Calculated properties

Formula	System	Method	Average bond length of N [angstrom]
P21/c ZrO2 with N and F substituting for 1.56% and 1.56% of the anions respectively	stress-free, Zr32O62NF cell	r2SCAN+rVV10	2.127